First-principles data

Q: What does r2SCAN give for interstitial As in wurtzite GaN (P63mc) (charge +3)?
A: The As self-force constant along the softest principal axis is 12.0 eV/Å², the on-site force constant of As along the intermediate principal axis is 16.8 eV/Å² and the maximum principal value of the onsite force-constant tensor Φ_ii of the arsenic atom is 31.4 eV/Å².